First-principles data

| Formula | Symmetry | Functional | Computed band gap E_g [eV] |
|---|---|---|---|
| Rb2TlCO3F | P21/m | DD-RSH-CAM | 7.0 |
| rhombohedral ordered AlP0.5Sb0.5 | R3m | HSE06 | 1.1 |